## gaseous AlH2(NEt2), name: (diethylamido)dihydridoaluminium
binary-encounter-Bethe (BEB) theory on G0W0 levels//ωB97X-D3(BJ) results
remark: this method missed its lab check
maximum of the total ionization cross section σ_ion(E) for electron collisions: 18.2 Å²

## Si-O bond cleavage in Si(CH₂CH₂CF₃)(OH)₂-OSiH₃ by OH⁻ in water (cluster model of a low-k film or silane monolayer), 3 additional explicit H₂O, etchant at 1 mol L⁻¹, associative reaction path
ωB97M-V/SMD//B3LYP-D4 results
remark: this method missed its lab check
Gibbs free energy of association of the separated reactants into the reactant complex at 25 °C: -6.2 kJ/mol
ΔG_TS1 relative to the sum of the isolated reactants (Si–O bond making, T = 25 °C): 43.6 kJ/mol
free energy of the adduct intermediate relative to the isolated reactants at 25 °C: 18.3 kJ/mol
ΔG of TS2 vs. separated reactants (Si–O cleavage, 25 °C): 35.9 kJ/mol
G(product complex) − G(separated reactants) at 25 °C: -10.0 kJ/mol

## amorphous In-Ga-Zn-O (In:Ga:Zn = 5:1:3), O atom (bonded to 3 In; 3.56 Å from the defect) at interstitial H (charge -1; as a hydroxyl; nearest metals Zn at 2.3 Å, Zn at 2.4 Å, In at 2.5 Å, Zn at 2.7 Å and Ga at 2.8 Å)
LAK on r²SCAN geometries results
remark: such values missed their lab check; a learned potential made the glass; the structure isn't a minimum in HSE06; it may ionize in a larger cell; metals trap two of the electrons, and in HSE06 such forms are almost never as stable as charge +1; includes a lasting rearrangement of the glass
C_Q(¹⁷O): 4.20 MHz

## Rh(acac)(cod) adsorbed on Rh(111) precovered with 15.9 Zn per nm², 1.57 nm² cell, acac: acetylacetonate, cod: 1,5-cyclooctadiene
RPBE//rev-vdW-DF2 results
remark: the same calculation in rev-vdW-DF2 missed its lab check on clean surfaces; it binds differently on the clean surface
shift in adsorption energy vs. the clean surface (positive if weaker): 0.02 eV

## TiSi₂ (Cmcm, no. 63), Mn_Ti center
DFT (r2SCAN) results
Mn Bader charge: 0.53 e
μ(Mn): 2.90 μB
V_rel: -1.9 Å3
minimum Mn-Si distance: 2.56 Å

## aminated monoclinic HfO2(001), with 3.8 bridging NH2 and 3.8 bridging OH per nm², then modified (added HF: 5.7 per nm²), recoil ejection of NH3 from the surface, NH₃ given 0.6074 eV along the outward surface normal as one unit, without covalent bonds to the substrate, N 0.73 Å beneath the top atom, 1.06 nm² cell, T = 0 K, one MD run
r²SCAN molecular dynamics results
ΔE_pot at 20.8 fs: 0.14 eV
ΔE_pot at 44.8 fs: 0.31 eV
ΔE_pot at 74.8 fs: 0.41 eV
ΔE_pot at 113.8 fs: 0.47 eV

## 5-layer AbACaCAcABaBAbA WSe₂, stacking order: bottom → top, anions: uppercase
rev-vdW-DF2 results
remark: not checked against measurements; sensitive to the choice of valence shells
interlayer binding energy per van der Waals gap: 22.79 meV/Å^2

## protonolysis reaction SiF₄(g) + CH₃CH(CH₃)OH(g) → SiF₃OCH(CH₃)₂(g) + HF(g)
ωB97M-V//ωB97X-D3(BJ) results
remark: this method missed its lab check on activation energies
H(TS) − H(separated reactants) at 298 K on the singlet (S = 0) surface: 65.1 kJ/mol

## bare TiO₂ rutile (110) surface, N atom (in H3N2; bonded to H and N, and to Ti of the surface; accepting an H bond from O) of the adsorbed product of the step N2H4 → NHNH2* + H* (N2H4 dissociates at a bond to H), coverage = 0.87/nm2
HSE06 ΔSCF on r²SCAN+rVV10 geometries results
remark: not checked against measurements; the product may have lower forms
N 1s binding energy shift relative to N bonded to 2 H and N in gas-phase N₂H₄: -1.61 eV

## hexagonal GaN, S_N-V_Ga pair, charge -1, spin 1/2, about C1 symmetry, nucleus: Ga with 3 N at 1.92 to 1.94 Å and 1 S at 2.27 Å, 5.27 Å from the atom with the most spin
hybrid DFT (HSE06) results
⁶⁹Ga quadrupole coupling constant: 23.8 MHz
electric field gradient asymmetry parameter: 0.32
N↑ − N↓ in the atom's Voronoi cell: 0.006 electrons
net s-electron spin within the atom's projector augmented-wave sphere: 0.001 electrons
p contribution to the site's PAW-sphere spin magnetisation: 0.004 electrons
d-projected spin magnetization within the atom's PAW sphere: 0.001 electrons

## AlH(Me-amd) adsorbed on Al/Cu-terminated η2-CuAl(001) (axes b < c < a), Me-amd: N,N'-dimethylacetamidinate
rev-vdW-DF2 results
remark: this method missed its lab check
formation energy relative to Al(s), CH₄(g), NH₃(g) and H₂(g): 1.75 eV

## cleavage of Hf–O in Hf(OH)₃–OZr(OH)₃ by HF and H₃O⁺ (aq.), doped or mixed HfO₂ cluster model, 3 extra explicit H2O, [etchant] = 1 M (pre-associated), not the lowest path found, metal first coordinates the incoming group
LC-ωPBE-D3(BJ)/SMD//B3LYP-D4 results
remark: this method missed its lab check; the metal has fewer neighbors than in many solids, so may react far more easily than its film; the metal may hold too few waters; ωB97M-V's barriers on metals are below measured ones; forms with a further bridge, which can be much lower, were left out
overall free-energy barrier ΔG‡ (25 °C, largest climb from the reactants or any earlier minimum): 59.7 kJ/mol